Simulation summary

At the DFT-r2SCAN level, vanadium nickel carbide (VNiC) in Pmma shows an enthalpy of formation of -0.34 eV per atom.